Calculations on ordered Cd₀.₅Mg₀.₅Se₀.₂₅Te₀.₇₅ (R3m) with GW (G0W0@r2SCAN) yield a theoretical E_g of 2.23 eV. With LMBJ, we obtain for KLi₂P (R3̄m) a theoretical E_g of 1.94 eV. Calculations on AgBC₄P₂N₂ (Cmm2) with AM05 yield a theoretical E_g of 3.29 eV. Calculations on Sr2TeI2 (P-3m1) (+1% biaxial strain in the (0001) plane) with HSE06+D3 yield a theoretical E_g of 3.62 eV.